{"formula": "Eu2BrClF2", "sg": "P4/nmm", "xc": "r²SCAN", "computed smallest direct gap [eV]": 1.36}
{"formula": "MnBaKO4", "sg": "Pnma, No. 62", "xc": "r2SCAN+U", "computed smallest direct gap [eV]": 2.19}
{"formula": "Ag3Na4Cl7", "sg": "R-3m, No. 166", "xc": "HSE", "computed smallest direct gap [eV]": 3.17}
{"formula": "HfZnO3", "sg": "R3c, No. 161", "xc": "HSE", "computed smallest direct gap [eV]": 5.34, "calculated density [g/cm^3]": 8.36, "energy above the lowest-energy combination of other phases [meV per atom]": 73}
{"formula": "CuB5S4", "sg": "I-4, No. 82", "xc": "HSE", "computed smallest direct gap [eV]": 3.21}
{"formula": "CoMgK2F6", "sg": "Fm-3m, No. 225", "xc": "r2SCAN+U", "computed smallest direct gap [eV]": 4.00}
{"formula": "Ruddlesden-Popper Sr2TiO4", "sg": "I4/mmm", "xc": "HSE", "computed smallest direct gap [eV]": 3.76, "calculated density [g/cm^3]": 5.05, "energy above the lowest-energy combination of other phases [meV per atom]": -11, "lab value": "density 4.7 g/cm³"}
{"formula": "Rb2GeBr6", "sg": "Fm-3m, No. 225", "xc": "HSEsol", "computed smallest direct gap [eV]": 1.79, "calculated density [g/cm^3]": 4.21, "energy above the lowest-energy combination of other phases [meV per atom]": 18}
{"formula": "BiSc2Se3I3", "sg": "P21/m", "xc": "HSE", "computed smallest direct gap [eV]": 2.53}
{"formula": "Ba2CuWO6", "sg": "I4/mmm", "xc": "HSE", "computed smallest direct gap [eV]": 3.30}
{"formula": "ScHF4", "sg": "R3, No. 146", "xc": "HSE", "computed smallest direct gap [eV]": 9.21}
{"formula": "PtMn2S3Cl2", "sg": "P-3m1, No. 164", "xc": "r2SCAN+rVV10", "computed smallest direct gap [eV]": 1.88}